DFT results

Within r2SCAN meta-GGA, AgSe (Pbca, no. 61) is found to have an average volume per atom of 23 A^3/atom.

Within r2SCAN meta-GGA, ordered ScSe0.5S0.5 (R-3m, no. 166) is found to have an average volume per atom of 19 A^3/atom.